Calculated properties

Q: What does MACE-MPA-0 (machine-learned potential) give for Mn2CoAgSb2 (R3m) (uniaxially strained by -1% along [11-20])?
A: The strain energy Es is 0.379 meV/atom and the axial stress under uniaxial loading (tensile positive) is -0.618 GPa.

Q: What does MACE-MPA-0 (machine-learned potential) give for PtNi3Al4 (Cmmm) (+3% [001]/[010] shear strain)?
A: The strain energy Es is 3.633 meV/atom and the shear stress τ is 3.056 GPa.

Q: What does rigid-ion Morse (force field) give for hexagonal barium titanate (P6_3/mmc) (+2% strain along [1-100], no Poisson relaxation)?
A: The strain energy Es is 3.869 meV/atom and the axial stress under uniaxial loading (tensile positive) is 4.522 GPa.

Task: estimate the PET-OMat-S+D3(BJ) (machine-learned potential) result for BaPbHf2O6 (P4/mmm) (+2.25% [110]/[001] shear strain).
Answer: strain energy Es 1.832 meV/atom and shear stress τ 1.807 GPa

Q: What does rev-vdW-DF2 give for ordered Sn0.5Ge0.5Se (Pmn2_1) (-0.8% equibiaxial strain in (010))?
A: The strain energy Es is 0.981 meV/atom and the direction-averaged in-plane stress σip (positive for tension) is -0.712 GPa.

Q: What does AM05 give for a sheet of InTe (+1% uniaxial strain in its plane, at right angles to a shortest lattice vector)?
A: The strain energy Es is 0.554 meV/atom and the uniaxial stress as force per unit width (positive for tension) is 0.413 N/m.

Task: estimate the DFT (PBEsol) result for ordered Ge0.8Si0.2 (Imma) (+3% equibiaxial strain in (001), other strain components zero) (remark: doubtful).
Answer: strain energy Es 19.04 meV/atom

Task: estimate the revTPSS result for a 2D sheet of molybdenum trioxide (MoO3) (in-plane εxx = εyy = -1.2%).
Answer: strain energy Es 3.076 meV/atom and mean in-plane 2D stress (positive = tensile) -2.082 N/m